Relaxed structures from a DFT study of Hf(CpH)(NH2)Cp adsorbed on Hf/N-terminated HfN(100)

They can include metastable forms and reference structures, such as a clean host or a free molecule. Learned potentials proposed many of the starting structures, and made any amorphous part.

A slab (C10H13Hf61N61), relaxed in rev-vdW-DF2 with the first 60 atoms held:
145
Lattice="13.205 0 0 -6.2141 11.6514 0 0 0 25" pbc="T T F"
N 0.01 0 6
Hf 8.166 0.388 6
N 3.117 0.777 6
Hf 11.273 1.165 6
N 6.224 1.554 6
Hf 1.175 1.942 6
N 9.331 2.33 6
Hf 4.282 2.719 6
N -0.767 3.107 6
Hf 7.389 3.495 6
N 2.34 3.884 6
Hf 10.496 4.272 6
N 5.447 4.661 6
Hf 0.398 5.049 6
N 8.554 5.437 6
Hf 3.505 5.826 6
N -1.544 6.214 6
Hf 6.613 6.603 6
N 1.563 6.991 6
Hf -3.485 7.379 6
N 4.671 7.768 6
Hf -0.378 8.156 6
N 7.778 8.544 6
Hf 2.729 8.933 6
N -2.32 9.321 6
Hf 5.836 9.71 6
N 0.787 10.098 6
Hf -4.262 10.486 6
N 3.894 10.875 6
Hf -1.155 11.263 6
Hf 0.01 0 8.265
N 8.166 0.388 8.265
Hf 3.117 0.777 8.265
N 11.273 1.165 8.265
Hf 6.224 1.554 8.265
N 1.175 1.942 8.265
Hf 9.331 2.33 8.265
N 4.282 2.719 8.265
Hf -0.767 3.107 8.265
N 7.389 3.495 8.265
Hf 2.34 3.884 8.265
N 10.496 4.272 8.265
Hf 5.447 4.661 8.265
N 0.398 5.049 8.265
Hf 8.554 5.437 8.265
N 3.505 5.826 8.265
Hf -1.544 6.214 8.265
N 6.613 6.603 8.265
Hf 1.563 6.991 8.265
N -3.485 7.379 8.265
Hf 4.671 7.768 8.265
N -0.378 8.156 8.265
Hf 7.778 8.544 8.265
N 2.729 8.933 8.265
Hf -2.32 9.321 8.265
N 5.836 9.71 8.265
Hf 0.787 10.098 8.265
N -4.262 10.486 8.265
Hf 3.894 10.875 8.265
N -1.155 11.263 8.265
Hf 8.156 0.367 10.523
Hf 11.277 1.162 10.521
Hf 1.176 1.939 10.525
Hf 4.285 2.719 10.526
Hf 7.389 3.496 10.523
Hf 10.507 4.287 10.533
Hf 0.399 5.064 10.529
Hf 3.503 5.828 10.533
Hf 6.613 6.599 10.527
Hf -3.46 7.392 10.535
Hf 2.709 8.928 10.528
Hf 5.837 9.709 10.526
Hf -4.247 10.476 10.521
Hf -1.148 11.228 10.532
N 3.126 0.767 10.571
N 6.223 1.542 10.572
N 9.329 2.327 10.577
N -0.764 3.112 10.558
N 2.338 3.885 10.566
N 5.449 4.659 10.559
N 8.562 5.443 10.568
N -1.536 6.22 10.551
N 1.556 6.996 10.615
N 4.666 7.77 10.57
Hf -0.383 8.164 10.645
N 7.787 8.542 10.571
N -2.327 9.325 10.561
N 0.787 10.094 10.569
N 3.889 10.87 10.56
N -6.195 11.646 10.569
Hf 0.008 0.001 12.714
Hf 3.115 0.783 12.71
Hf 6.221 1.563 12.712
Hf 9.338 2.329 12.716
Hf -0.754 3.088 12.701
Hf 2.353 3.867 12.713
Hf 5.448 4.659 12.714
Hf 8.539 5.436 12.71
Hf 4.689 7.764 12.717
Hf 7.771 8.541 12.713
Hf 3.917 10.869 12.701
N 8.179 0.408 12.8
N 7.394 3.49 12.849
N 10.493 4.252 12.83
N 0.409 5.019 12.801
Hf -1.553 6.191 12.761
Hf 1.609 6.969 12.815
N -3.502 7.372 12.843
N 2.765 8.933 12.809
Hf 0.796 10.104 12.849
N -4.276 10.493 12.802
N -1.155 11.279 12.823
N 11.276 1.163 12.851
N 1.18 1.935 12.859
N 4.288 2.714 12.859
N 3.516 5.819 12.873
N 6.617 6.596 12.86
Hf -2.321 9.319 12.888
N 5.843 9.708 12.859
N -0.365 8.137 12.984
H -2.129 5.28 14.754
H 1.847 10.8 14.751
N -2.239 9.388 15.086
C 1.085 10.169 15.245
H 0.533 5.038 15.255
Hf -0.329 8.168 15.347
C -1.528 5.929 15.411
H -2.121 10.327 15.477
H -3.035 8.981 15.58
C -0.164 5.671 15.793
H 2.734 8.656 15.796
H -0.631 11.45 15.805
C 1.758 9.074 16.032
C 0.248 10.96 16.264
C -2.127 6.698 16.456
H -3.168 7.013 16.484
H 7.037 0.118 16.775
C 0.055 6.297 17.037
C -0.083 9.813 17.208
C 1.069 8.986 17.253
C -1.16 6.927 17.448
H 0.984 6.259 17.595
H 1.324 8.309 18.064
H -0.757 9.928 18.058
H -1.308 7.495 18.362

A slab (C10H13Hf61N61), relaxed in rev-vdW-DF2 with the first 60 atoms held:
145
Lattice="13.205 0 0 -6.2141 11.6514 0 0 0 25" pbc="T T F"
N 0.01 0 6
Hf 8.166 0.388 6
N 3.117 0.777 6
Hf 11.273 1.165 6
N 6.224 1.554 6
Hf 1.175 1.942 6
N 9.331 2.33 6
Hf 4.282 2.719 6
N -0.767 3.107 6
Hf 7.389 3.495 6
N 2.34 3.884 6
Hf 10.496 4.272 6
N 5.447 4.661 6
Hf 0.398 5.049 6
N 8.554 5.437 6
Hf 3.505 5.826 6
N -1.544 6.214 6
Hf 6.613 6.603 6
N 1.563 6.991 6
Hf -3.485 7.379 6
N 4.671 7.768 6
Hf -0.378 8.156 6
N 7.778 8.544 6
Hf 2.729 8.933 6
N -2.32 9.321 6
Hf 5.836 9.71 6
N 0.787 10.098 6
Hf -4.262 10.486 6
N 3.894 10.875 6
Hf -1.155 11.263 6
Hf 0.01 0 8.265
N 8.166 0.388 8.265
Hf 3.117 0.777 8.265
N 11.273 1.165 8.265
Hf 6.224 1.554 8.265
N 1.175 1.942 8.265
Hf 9.331 2.33 8.265
N 4.282 2.719 8.265
Hf -0.767 3.107 8.265
N 7.389 3.495 8.265
Hf 2.34 3.884 8.265
N 10.496 4.272 8.265
Hf 5.447 4.661 8.265
N 0.398 5.049 8.265
Hf 8.554 5.437 8.265
N 3.505 5.826 8.265
Hf -1.544 6.214 8.265
N 6.613 6.603 8.265
Hf 1.563 6.991 8.265
N -3.485 7.379 8.265
Hf 4.671 7.768 8.265
N -0.378 8.156 8.265
Hf 7.778 8.544 8.265
N 2.729 8.933 8.265
Hf -2.32 9.321 8.265
N 5.836 9.71 8.265
Hf 0.787 10.098 8.265
N -4.262 10.486 8.265
Hf 3.894 10.875 8.265
N -1.155 11.263 8.265
Hf 8.152 0.392 10.539
Hf 11.271 1.159 10.523
Hf 1.194 1.948 10.528
Hf 7.368 3.493 10.533
Hf 10.491 4.272 10.524
Hf 0.412 5.035 10.524
Hf 3.51 5.796 10.523
Hf 6.605 6.587 10.526
Hf -3.488 7.379 10.524
Hf -0.385 8.15 10.523
Hf 2.732 8.929 10.523
Hf 5.837 9.708 10.524
Hf -4.258 10.492 10.528
Hf -1.159 11.274 10.53
N 0.015 0.005 10.571
N 3.122 0.787 10.604
N 6.217 1.557 10.561
N 9.324 2.329 10.565
Hf 4.28 2.724 10.634
N -0.767 3.102 10.563
N 2.344 3.883 10.585
N 5.448 4.663 10.559
N 8.547 5.433 10.566
N -1.54 6.206 10.569
N 1.567 6.982 10.569
N 4.668 7.755 10.567
N 7.774 8.54 10.572
N -2.32 9.323 10.565
N 0.783 10.092 10.558
N 3.889 10.873 10.567
Hf 9.338 2.331 12.71
Hf -0.788 3.096 12.705
Hf 8.565 5.437 12.712
Hf -1.551 6.208 12.715
Hf 1.558 6.993 12.707
Hf 4.669 7.782 12.706
Hf 7.781 8.546 12.716
Hf -2.319 9.299 12.714
Hf 0.786 10.072 12.701
Hf 3.89 10.868 12.718
Hf 6.982 11.642 12.72
N 8.179 0.369 12.846
Hf 3.092 0.727 12.803
Hf 6.254 1.513 12.764
N 1.138 1.922 12.804
N 7.401 3.495 12.844
N 0.378 5.059 12.809
N 3.495 5.841 12.8
N 6.622 6.617 12.811
N -1.15 11.225 12.814
N 11.268 1.159 12.853
N 4.292 2.714 12.915
Hf 2.312 3.877 12.876
N 10.492 4.267 12.859
Hf 5.455 4.681 12.86
N -3.49 7.372 12.857
N -0.381 8.142 12.857
N 2.728 8.922 12.856
N 5.833 9.703 12.856
N -4.268 10.476 12.868
H 7.066 0.784 14.825
H 1.157 3.723 14.799
N 5.237 4.686 15.084
Hf 4.245 2.696 15.192
C 2.149 3.905 15.274
H 4.596 5.437 15.367
C 6.28 1.189 15.479
H -1.464 11.195 15.513
H 6.082 4.803 15.647
H 2.851 6.012 15.571
C 5.13 0.464 15.947
H 1.146 5.774 15.919
C 2.137 5.275 16
H 1.683 1.966 16.341
C 2.341 2.845 16.347
H 7.307 2.995 16.297
C 6.495 2.274 16.375
C 4.65 1.117 17.105
C 5.494 2.24 17.366
C 2.462 4.925 17.431
C 2.523 3.586 17.601
H 3.794 0.812 17.699
H 5.366 2.962 18.168
H 2.598 5.671 18.216
H 2.698 3.1 18.564

A slab (C10H13Hf61N61), relaxed in rev-vdW-DF2 with the first 60 atoms held:
145
Lattice="13.205 0 0 -6.2141 11.6514 0 0 0 25" pbc="T T F"
N 0.01 0 6
Hf 8.166 0.388 6
N 3.117 0.777 6
Hf 11.273 1.165 6
N 6.224 1.554 6
Hf 1.175 1.942 6
N 9.331 2.33 6
Hf 4.282 2.719 6
N -0.767 3.107 6
Hf 7.389 3.495 6
N 2.34 3.884 6
Hf 10.496 4.272 6
N 5.447 4.661 6
Hf 0.398 5.049 6
N 8.554 5.437 6
Hf 3.505 5.826 6
N -1.544 6.214 6
Hf 6.613 6.603 6
N 1.563 6.991 6
Hf -3.485 7.379 6
N 4.671 7.768 6
Hf -0.378 8.156 6
N 7.778 8.544 6
Hf 2.729 8.933 6
N -2.32 9.321 6
Hf 5.836 9.71 6
N 0.787 10.098 6
Hf -4.262 10.486 6
N 3.894 10.875 6
Hf -1.155 11.263 6
Hf 0.01 0 8.265
N 8.166 0.388 8.265
Hf 3.117 0.777 8.265
N 11.273 1.165 8.265
Hf 6.224 1.554 8.265
N 1.175 1.942 8.265
Hf 9.331 2.33 8.265
N 4.282 2.719 8.265
Hf -0.767 3.107 8.265
N 7.389 3.495 8.265
Hf 2.34 3.884 8.265
N 10.496 4.272 8.265
Hf 5.447 4.661 8.265
N 0.398 5.049 8.265
Hf 8.554 5.437 8.265
N 3.505 5.826 8.265
Hf -1.544 6.214 8.265
N 6.613 6.603 8.265
Hf 1.563 6.991 8.265
N -3.485 7.379 8.265
Hf 4.671 7.768 8.265
N -0.378 8.156 8.265
Hf 7.778 8.544 8.265
N 2.729 8.933 8.265
Hf -2.32 9.321 8.265
N 5.836 9.71 8.265
Hf 0.787 10.098 8.265
N -4.262 10.486 8.265
Hf 3.894 10.875 8.265
N -1.155 11.263 8.265
Hf 8.158 0.371 10.535
Hf 11.275 1.165 10.518
Hf 1.174 1.941 10.524
Hf 4.287 2.723 10.524
Hf 7.39 3.5 10.522
Hf 10.507 4.291 10.529
Hf 0.391 5.073 10.511
Hf 3.498 5.834 10.538
Hf 6.614 6.599 10.527
Hf -3.459 7.386 10.527
Hf 2.713 8.924 10.536
Hf 5.838 9.711 10.525
Hf -4.245 10.48 10.527
Hf -1.155 11.237 10.539
N 3.124 0.774 10.569
N 6.223 1.548 10.562
N 9.331 2.331 10.575
N -0.763 3.117 10.562
N 2.334 3.889 10.563
N 5.446 4.664 10.563
N 8.563 5.445 10.577
N -1.539 6.222 10.583
N 1.56 6.994 10.608
N 4.668 7.77 10.573
N 7.787 8.541 10.569
N -2.326 9.32 10.563
N 0.782 10.088 10.556
N 3.892 10.871 10.557
N -6.196 11.648 10.564
Hf -0.38 8.163 10.67
Hf 0.012 0.002 12.714
Hf 3.114 0.793 12.712
Hf 6.217 1.577 12.705
Hf 9.338 2.332 12.715
Hf -0.759 3.083 12.701
Hf 2.35 3.865 12.704
Hf 5.446 4.662 12.718
N 0.402 5.022 12.732
Hf 8.541 5.434 12.72
Hf 4.686 7.771 12.721
Hf 7.765 8.545 12.709
Hf 3.925 10.875 12.702
N 8.187 0.422 12.819
N 10.495 4.26 12.834
Hf 1.602 6.965 12.85
N -3.5 7.364 12.803
N 2.766 8.94 12.832
Hf 0.823 10.142 12.779
N -4.281 10.497 12.826
N -1.159 11.296 12.832
N 11.277 1.167 12.851
N 1.176 1.94 12.858
N 4.285 2.721 12.86
N 7.393 3.499 12.85
N 3.517 5.815 12.864
Hf -1.543 6.189 12.853
N 6.617 6.6 12.859
N -0.377 8.169 12.925
Hf -2.353 9.342 12.864
N 5.843 9.71 12.859
H 1.643 11.021 14.727
H 1.23 5.519 14.799
H -1.22 5.061 14.881
Hf -0.324 8.279 15.121
N -2.475 8.89 15.084
H -3.177 8.155 15.211
C -0.863 6.05 15.264
C 0.663 6.228 15.428
C 1.08 10.383 15.425
H -0.886 11.444 15.566
H -2.717 9.65 15.723
C -0.188 10.721 15.984
H 2.658 8.941 16.11
C 1.678 9.388 16.261
C -1.36 6.281 16.644
C 0.979 5.995 16.92
H -2.42 6.377 16.893
H 1.27 4.942 17.137
C -0.378 9.923 17.135
H 1.803 6.617 17.305
C 0.786 9.13 17.321
C -0.357 6.291 17.559
H -1.257 9.917 17.776
H 0.949 8.436 18.137
H -0.503 6.431 18.633

A slab (C10H13Hf61N61), relaxed in rev-vdW-DF2 with the first 60 atoms held:
145
Lattice="13.205 0 0 -6.2141 11.6514 0 0 0 25" pbc="T T F"
N 0.01 0 6
Hf 8.166 0.388 6
N 3.117 0.777 6
Hf 11.273 1.165 6
N 6.224 1.554 6
Hf 1.175 1.942 6
N 9.331 2.33 6
Hf 4.282 2.719 6
N -0.767 3.107 6
Hf 7.389 3.495 6
N 2.34 3.884 6
Hf 10.496 4.272 6
N 5.447 4.661 6
Hf 0.398 5.049 6
N 8.554 5.437 6
Hf 3.505 5.826 6
N -1.544 6.214 6
Hf 6.613 6.603 6
N 1.563 6.991 6
Hf -3.485 7.379 6
N 4.671 7.768 6
Hf -0.378 8.156 6
N 7.778 8.544 6
Hf 2.729 8.933 6
N -2.32 9.321 6
Hf 5.836 9.71 6
N 0.787 10.098 6
Hf -4.262 10.486 6
N 3.894 10.875 6
Hf -1.155 11.263 6
Hf 0.01 0 8.265
N 8.166 0.388 8.265
Hf 3.117 0.777 8.265
N 11.273 1.165 8.265
Hf 6.224 1.554 8.265
N 1.175 1.942 8.265
Hf 9.331 2.33 8.265
N 4.282 2.719 8.265
Hf -0.767 3.107 8.265
N 7.389 3.495 8.265
Hf 2.34 3.884 8.265
N 10.496 4.272 8.265
Hf 5.447 4.661 8.265
N 0.398 5.049 8.265
Hf 8.554 5.437 8.265
N 3.505 5.826 8.265
Hf -1.544 6.214 8.265
N 6.613 6.603 8.265
Hf 1.563 6.991 8.265
N -3.485 7.379 8.265
Hf 4.671 7.768 8.265
N -0.378 8.156 8.265
Hf 7.778 8.544 8.265
N 2.729 8.933 8.265
Hf -2.32 9.321 8.265
N 5.836 9.71 8.265
Hf 0.787 10.098 8.265
N -4.262 10.486 8.265
Hf 3.894 10.875 8.265
N -1.155 11.263 8.265
Hf 8.169 0.388 10.526
Hf 11.273 1.164 10.524
Hf 1.185 1.956 10.541
Hf 4.281 2.729 10.523
Hf 7.389 3.496 10.532
Hf 10.496 4.267 10.527
Hf 0.42 5.059 10.533
Hf 6.596 6.606 10.528
Hf -3.485 7.379 10.524
Hf -0.363 8.147 10.521
Hf 2.738 8.898 10.542
Hf 5.828 9.693 10.521
Hf -4.261 10.486 10.523
Hf -1.155 11.261 10.525
N 3.12 0.78 10.556
N 6.222 1.554 10.561
N 9.333 2.328 10.559
N -0.761 3.113 10.574
N 2.348 3.893 10.571
N 5.441 4.67 10.597
N 8.549 5.44 10.567
Hf 3.496 5.838 10.629
N -1.537 6.211 10.569
N 1.552 6.995 10.551
N 4.676 7.761 10.592
N 7.775 8.543 10.559
N -2.313 9.316 10.569
N 0.796 10.089 10.572
N 3.893 10.864 10.573
N -6.207 11.648 10.575
Hf 0.02 0.006 12.717
Hf 3.129 0.757 12.702
Hf 6.235 1.536 12.708
Hf 9.33 2.329 12.716
Hf -0.781 3.104 12.72
Hf 8.568 5.433 12.713
Hf -1.557 6.21 12.71
Hf 7.795 8.545 12.703
Hf -2.323 9.322 12.714
Hf 0.785 10.106 12.714
Hf 3.889 10.889 12.716
N 4.294 2.693 12.803
Hf 2.33 3.847 12.772
Hf 5.489 4.636 12.775
N 0.375 5.037 12.822
N 6.648 6.603 12.793
N -0.4 8.166 12.8
N 2.727 8.956 12.84
N 5.859 9.729 12.793
N 8.171 0.385 12.859
N 11.276 1.162 12.851
N 1.176 1.928 12.862
N 7.394 3.487 12.873
N 10.498 4.266 12.858
N 3.513 5.822 12.911
Hf 1.55 6.99 12.857
N -3.482 7.377 12.86
Hf 4.689 7.78 12.888
N -4.262 10.483 12.854
N -1.152 11.255 12.858
H 2.329 2.796 14.948
H 4.909 8.859 14.852
N 1.472 6.846 15.066
Hf 3.497 5.952 15.205
H 5.005 3.107 15.297
H 7.117 7.278 15.284
C 4.893 7.836 15.316
H 0.691 6.251 15.355
C 2.815 3.567 15.561
H 1.421 7.693 15.64
C 4.232 3.666 15.818
C 6.229 7.479 15.893
C 3.963 7.743 16.514
H 3.154 8.49 16.53
C 2.148 4.29 16.598
H 1.069 4.391 16.698
C 4.403 4.467 16.977
C 6.203 7.403 17.237
H 5.356 4.759 17.411
C 3.114 4.852 17.453
C 4.834 7.724 17.775
H 7.06 7.156 17.866
H 2.913 5.484 18.314
H 4.856 8.706 18.295
H 4.505 7 18.544
